formula & system & method & remark & result \\
\hline
interstitial H near the interface of pseudomorphic Si on Si0.75Ge0.25(001) & 1.3 Å into the Si from interface 1, bonded to 2 Si at charge +1, bonded to 1 Si at charge -1 & r²SCAN & one site in one model; the same calculation in HSE06 missed its lab check & effective electron correlation energy, U_eff, of the defect in charge state 0 -0.08 eV \\
intact O₂ molecule in the interstitial space of amorphous In–Ga–Zn oxide (In/Ga/Zn = 3/1/2) & at a site beside a void where it rests at charge 0 as a triplet O2 molecule, with O bonded to Zn at 2.48 Å, and O bonded to In at 2.46 Å & DD-PBE0 & a learned potential made the glass; not checked against measurements, and a related check on crystals missed; one site in one model & effective correlation energy U_eff 0.25 eV \\
single N-for-O substitution in an amorphous InGaZnO₄ model obtained by cooling at 270 K ps⁻¹ & fourfold O site in the pristine host, with Ga at 1.89 Å and Zn at 2.04, 2.04 and 2.10 Å & HISS & a learned potential made the glass; not checked against measurements, and a related check on crystals missed; a single hole may be bound too weakly; one site in one model; may include the glass's own relaxation & effective correlation energy U_eff -0.25 eV \\
interstitial O₂ molecule in a-InZnO with In:Zn = 1:3 & cavity-adjacent position occupied in the 0 charge state by spin-triplet O₂, with a 2.27 Å Zn–O bond and the second O uncoordinated by metal & HISS & a learned potential made the glass; not checked against measurements, and a related check on crystals missed; one site in one model; includes a lasting rearrangement of the glass & effective correlation energy U_eff 0.66 eV \\
an interstitial O2 molecule in amorphous Ga2O3 & at a site beside a void where it rests at charge 0 as a triplet O2 molecule, with O bonded to no metal, and O bonded to no metal & HISS & a learned potential made the glass; not checked against measurements, and a related check on crystals missed; one site in one model & effective correlation energy U_eff -0.56 eV \\
near-interface Si dangling bond with three Si neighbours in HfO₂/SiO₂/Si(001) & 0.6 Å inside the Si from interface 1, where its top (001) surface meets SiO₂ & TASK & one site in one model; the same calculation in HSE06 failed its lab check & effective electron correlation energy, U_eff, of the defect in charge state 0 0.84 eV \\
a Si vacancy near the interface of pseudomorphic Si0.5Ge0.5 on Si(001) & 4.9 Å into the Si0.5Ge0.5 from interface 1, at a site bonded to 2 Ge + 2 Si & TASK & one site in one model; the same calculation in HSE06 missed its lab check & effective electron correlation energy, U_eff, of the defect in charge state -1 0.28 eV \\
nitrogen incorporated in place of oxygen in an amorphous In-Zn-O network (In-to-Zn ratio of 1 to 1) & where the removed O had bonds to Zn (1.95 and 2.08 Å) and In (2.07 and 2.14 Å) & HSE06 (relaxed in HSE06) & a learned potential made the glass; not checked against measurements, and a related check on crystals missed; one site in one model & effective correlation energy U_eff 0.00 eV \\
N on O's site in amorphous In-Ga-Zn oxide (In:Ga:Zn = 2:1:1) & at an O site originally bonded to Zn at 1.94 Å, In at 2.12 Å, In at 2.14 Å, In at 2.19 Å & DD-PBE0 & a learned potential made the glass; not checked against measurements, and a related check on crystals missed; a single hole may be bound too weakly; one site in one model & effective correlation energy U_eff -0.63 eV \\
O vacancy near the amorphous SiO₂/amorphous InGaZnO₄ interface & layer: amorphous SiO₂, distance from interface 1: 1.6 Å, bonded atoms: 2 Si + 1 Zn & TASK & one site in one model; a nearby site is lower; a lower state of another sort isn't counted; the same calculation in HSE06 missed its lab check & effective electron correlation energy, U_eff, of the defect in charge state +1 -3.12 eV \\
missing N atom near the interface of an Al₂O₃ film on GaN(0001) & GaN side of interface 2, the N-face (0001̄) of GaN facing Al₂O₃, 3.5 Å in, 4 Ga neighbours & HSE & one site in one model; this method missed its lab check & effective electron correlation energy, U_eff, of the defect in charge state +1 2.49 eV; effective electron correlation energy, U_eff, of the defect in charge state 0 -0.02 eV \\
peroxy linkage formed by self-trapped holes (charge state +2) in an amorphous oxide of In and Zn in the atomic ratio 1:2 & on atoms within a few Å of an O site at the top of the valence band, originally bonded to Zn at 1.89 Å, Zn at 2.00 Å, In at 2.17 Å, In at 2.51 Å & r²SCAN & a learned potential made the glass; not checked against measurements, and a related check on crystals missed; a single hole may be bound too weakly; one site in one model; includes a lasting rearrangement of the glass; the holes would rather be in the valence band & effective correlation energy U_eff 0.26 eV \\
O vacancy near the amorphous Al₂O₃/amorphous SiO₂ interface & layer: amorphous Al₂O₃, distance from interface 1: 0.6 Å, bonded atoms: 1 Al + 1 Si & HSE & one site in one model; a lower structure may be missing; this method missed its lab check & effective electron correlation energy, U_eff, of the defect in charge state +1 -1.25 eV \\
interstitial O in non-crystalline In-Ga oxide of metal ratio In:Ga = 1:5 & at a site where it rests at charge 0 as a peroxide ion, with O bonded to Ga at 1.88 Å, Ga at 1.96 Å, and O bonded to Ga at 1.87 Å & HISS & a learned potential made the glass; not checked against measurements, and a related check on crystals missed; a single hole may be bound too weakly; one site in one model & effective correlation energy U_eff -0.94 eV \\
Si vacancy near the interface of SiO2 on 4H-SiC(11-20) & 3.8 Å past interface 2 into 4H-SiC, position bonded to 4 carbon atoms & HISS & one site in one model; the same calculation in HSE06 missed its lab check & effective electron correlation energy, U_eff, of the defect in charge state -2 0.53 eV; effective electron correlation energy, U_eff, of the defect in charge state -3 0.61 eV \\
interstitial H near the SiO₂/Si(111) interface & 9.0 Å into the Si from interface 2, bonded to 2 Si at charge +1, bonded to 1 Si at charge -1 & TASK & one site in one model; the same calculation in HSE06 missed its lab check & effective electron correlation energy, U_eff, of the defect in charge state 0 -0.18 eV \\
O vacancy near the amorphous HfO₂/amorphous Al₂O₃ interface & layer: amorphous HfO₂, distance from interface 2: 0.5 Å, bonded atoms: 1 Al + 3 Hf & HSE & one site in one model; not converged with the cell's size; this method missed its lab check & effective electron correlation energy, U_eff, of the defect in charge state -1 -0.97 eV \\
interstitial O in non-crystalline In-Zn oxide of metal ratio In:Zn = 2:1 & at a site where it rests at charge 0 as a peroxide ion, with O bonded to In at 2.22 Å, In at 2.25 Å, and O bonded to In at 2.22 Å, In at 2.31 Å, Zn at 2.40 Å & r²SCAN & a learned potential made the glass; not checked against measurements, and a related check on crystals missed; a single hole may be bound too weakly; one site in one model & effective correlation energy U_eff -0.40 eV \\
interstitial O in non-crystalline In-Ga oxide of metal ratio In:Ga = 3:1 & at a site where it relaxes in charge state 0 to a peroxide ion, with O–In bonds of 2.12 and 2.24 Å on one O and 2.20 and 2.28 Å on the other & DD-PBE0 & a learned potential made the glass; not checked against measurements, and a related check on crystals missed; a single hole may be bound too weakly; one site in one model & effective correlation energy U_eff -0.77 eV \\
interstitial O in amorphous In-Ga-Zn oxide (In:Ga:Zn = 4:1:1) & at a site where it rests at charge 0 as a peroxide ion, with O bonded to In at 2.32 Å, In at 2.35 Å, Zn at 2.49 Å, and O bonded to In at 2.24 Å, In at 2.27 Å, In at 2.62 Å & HISS & a learned potential made the glass; not checked against measurements, and a related check on crystals missed; a single hole may be bound too weakly; one site in one model; includes a lasting rearrangement of the glass & effective correlation energy U_eff -1.14 eV \\
V_N near the Si₃N₄/Al₀.₂₅Ga₀.₇₅N interface on the polar faces of Al₀.₂₅Ga₀.₇₅N & 3.3 Å into the Al₀.₂₅Ga₀.₇₅N from interface 2 (N-face (0001̄) Al₀.₂₅Ga₀.₇₅N against Si₃N₄), site bonded to 1 Al + 3 Ga & HSE & one site in one model; not converged with the cell's size; this method missed its lab check & effective electron correlation energy, U_eff, of the defect in charge state +2 -0.25 eV \\
interstitial O in amorphous In-Ga oxide (In:Ga = 2:1) & at a site where it rests at charge 0 as a peroxide ion, with O bonded to Ga at 1.98 Å, In at 2.26 Å, and O bonded to In at 2.22 Å, In at 2.24 Å & HSE06 (relaxed in HSE06) & a learned potential made the glass; not checked against measurements, and a related check on crystals missed; one site in one model & effective correlation energy U_eff -0.86 eV \\
nitrogen incorporated in place of oxygen in an amorphous oxide of In, Ga and Zn in the atomic ratio 2:2:1 & O site, original bond lengths 1.79 Å (Ga), 2.10 Å (In), 2.12 Å (In) & r²SCAN & a learned potential made the glass; not checked against measurements, and a related check on crystals missed; a single hole may be bound too weakly; one site in one model & effective correlation energy U_eff 1.26 eV \\
a Ga dangling bond (backed by three N) near the interface of SiO2 on the polar faces of Al0.25Ga0.75N & 0.6 Å into the Al0.25Ga0.75N from interface 1, the metal face, (0001), of Al0.25Ga0.75N against SiO2 & TASK & one site in one model; the same calculation in HSE06 failed its lab check on Si and SiC & effective electron correlation energy, U_eff, of the defect in charge state 0 1.10 eV \\